Computed values

Within BEEF-vdW, a Zn<sub>Pd</sub> center (next to 6 Ag, 2 In and 3 Ni) in In<sub>2</sub>AgNiPd in P3m1, No. 156 (site fraction 1/6) is found to have a density of electronic states g(E) within roughly 0.4 eV on either side of the Fermi level of 0.470 states/eV per atom. Within BLYP, W2As3 in C2/m is found to have a density of electronic states g(E) within roughly 0.4 eV on either side of the Fermi level of 0.382 states/eV per atom. Within r2SCAN+D3(BJ), AlZn<sub>3</sub>Cu<sub>4</sub>Ca<sub>2</sub> in P-4m2, No. 115 is found to have a density of electronic states g(E) within roughly 0.4 eV on either side of the Fermi level of 0.411 states/eV per atom. Within PBEsol, a neutral S<sub>Se</sub> center (site 2 of 3) in Zn<sub>4</sub>SSe<sub>3</sub> in Cm, No. 8 (simulation box of 32 atoms) is found to have a theoretical largest E<sub>g</sub> near the Fermi energy of 1.381 eV and a theoretical occupied-unoccupied gap of 1.381 eV. Within PBEsol, orthorhombic La2CoO4 in Cmce is found to have a net spin moment of 0.23 μ_B/atom. Within HSE06, the (11-20) surface of Lu2Te3 in R-3 (7.3 Å film) is found to have an electron affinity (EA) of 3.60 eV. In substituting for Ga (site 3 of 4) in Ga8PAs7 in P2 (1 in 16) was studied in vdW-DF-C09 (remark: doubtful: it includes the strain energy of another functional's geometry), where its ΔE<sub>sub</sub> equals 0.40 eV. Zn<sub>4</sub>Cd<sub>2</sub>STe<sub>2</sub>Se<sub>3</sub> in Cm, No. 8 was studied in PBEsol, where its volume equals 25.5 Å³/atom. Mo substituting for Ta (3-fold site) in Ta3AlC2 in P63/mmc (1 in 24) was studied in r2SCAN, where its lattice parameter a equals 3.086 Å, its c equals 19.16 Å, its average distance from the dopant site to its 3 nearest neighbors equals 2.188 Å and its volumetric strain based on volume per atom equals -0.284 %. A neutral Ge<sub>i</sub> center in BeNa<sub>2</sub>GeAs<sub>2</sub> in P3m1, No. 156 (54-site supercell, all Δμ = 0 relative to the elemental phases) was studied in r2SCAN, where its ΔE<sub>f</sub> equals 2.79 eV. A (010) slab of Sr<sub>3</sub>SSe<sub>2</sub> in Immm, No. 71 (d<sub>slab</sub> = 6.1 Å) was studied in HSE06, where its electron affinity (EA) equals 1.61 eV. YMgGe in I4/mmm, No. 139 was studied in PBEsol, where its heat of formation equals -0.72 eV/atom. Within vdW-DF2, AlFe<sub>3</sub>Y<sub>2</sub> in P6<sub>3</sub>/mmc, No. 194 is found to have a density of electronic states g(E) within roughly 0.4 eV on either side of the Fermi level of 1.123 states/eV per atom, a spin polarization near the Fermi level of -31.27 % and a maximum site-projected spin moment of 1.704 Bohr magnetons. A neutral Pt vacancy (site 3 of 7) in Pt7PdGe2Si6 in Pm (32-atom cell, from the pure elements) was studied in SOGGA (remark: doubtful: it includes the strain energy of another functional's geometry), where its ΔE<sub>f</sub> equals 1.75 eV. Within SevenNet-l3i5 (machine-learned potential), ZrTi2Pd3GeSi2 in Cm is found to have a volume of 17.9 Å³/atom. Within r2SCAN, Ni<sub>2</sub>InTiO<sub>6</sub> in R3, No. 146 is found to have a net spin moment of 0.30 μ_B/atom.